compound & system & theory & remark & core-level Ge 3d5/2 binding energy (from the vacuum level of the adsorbate-free surface, calibrated to one measured line) [eV] & core-level Ge 3d5/2 binding-energy shift (relative to the substrate's own line) [eV] \\
\hline
bare Ge(100), with buckled dimers (p(2×2)) & surface Ge atom (bonded to 3 Ge, and to O of the adsorbate; 0.6 Å below the adsorbate-free surface's top heavy atom) beside intact adsorbed hexafluoroacetylacetone (enol), coverage 0.78 per nm² & PBEsol ΔSCF on r²SCAN+rVV10 geometries & its lab check passed, but had no case like this; a 3p hole stands in for the 3d one & 34.43 & 0.61 \\